First-principles data

- AgMo6 [Fmmm, no. 69]: r²SCAN+SOC mean density of states in a window of roughly ±0.2 eV centred on E_F 0.579 states/eV per atom
- GaScMg (100) [Pnma, no. 62], 13.0 Å film: TM mean density of states in a window of roughly ±0.2 eV centred on E_F 0.546 states/eV per atom
- Sc3SbSe2 (010) [C2/c, no. 15], 11.7 Å film: r²SCAN+SOC mean density of states in a window of roughly ±0.2 eV centred on E_F 0.634 states/eV per atom
- Pt2YMg, slab cut parallel to the (110) plane, about 7 Å thick, with In for the outermost Mg: PBEsol mean density of states in a window of roughly ±0.2 eV centred on E_F 0.357 states/eV per atom
- SnAu3La3Mg2 (010) [Amm2, no. 38], 19.6 Å film: PBEsol mean density of states in a window of roughly ±0.2 eV centred on E_F 0.721 states/eV per atom
- GaIrCaBa [R3m, no. 160]: PBEsol mean density of states in a window of roughly ±0.2 eV centred on E_F 0.725 states/eV per atom, mean Fermi velocity ⟨v_F⟩ 2.602 10⁵ m/s, isotropic shear modulus μ (Hill approximation) 8.28 GPa, VRH Young's modulus 22.47 GPa, elastic stiffness c11 67.55 GPa, elastic stiffness c12 47.38 GPa
- AgTi2 (101) [I4/mmm, no. 139], 11.3 Å film: PBEsol mean density of states in a window of roughly ±0.2 eV centred on E_F 1.103 states/eV per atom
- SnAgNi2, slab cut parallel to the (100) plane, about 9 Å thick ({0001} on the underlying hexagonal axes), with Bi for the outermost Sn: vdW-DF2 mean density of states in a window of roughly ±0.2 eV centred on E_F 0.613 states/eV per atom
- YScCu2Ga2 [P-3m1], (11-20) surface, 4.2 Å film: HSE12 mean density of states in a window of roughly ±0.2 eV centred on E_F 0.544 states/eV per atom
- Ti2GaN, (11-20) film, about 9 Å thick (on the ordered crystal's own axes), with Fe for the outermost Ti: PBEsol mean density of states in a window of roughly ±0.2 eV centred on E_F 0.589 states/eV per atom, near-E_F spin polarization -22.82 %, largest local spin magnetic moment μ_spin 1.708 Bohr magnetons
- GaCa5 (110) [P4/mmm, no. 123], 5.3 Å film: r2SCAN mean density of states in a window of roughly ±0.2 eV centred on E_F 0.905 states/eV per atom
- Ag5Sn [C2/m], (100) surface, 9.5 Å film: r²SCAN+SOC (remark: doubtful) mean density of states in a window of roughly ±0.2 eV centred on E_F 0.339 states/eV per atom
- CoRuMgSi (110) [F-43m, no. 216], 6.2 Å film: HSE06 mean density of states in a window of roughly ±0.2 eV centred on E_F 0.353 states/eV per atom
- Pt2TaS3Se3 [Cm, no. 8]: r²SCAN+D3(BJ) mean density of states in a window of roughly ±0.2 eV centred on E_F 0.477 states/eV per atom
- ScAgGa [P-62m]: r2SCAN mean density of states in a window of roughly ±0.2 eV centred on E_F 0.379 states/eV per atom
- AuSr2 (001) [Pnnm, no. 58], 6.7 Å film: HSE06 mean density of states in a window of roughly ±0.2 eV centred on E_F 0.663 states/eV per atom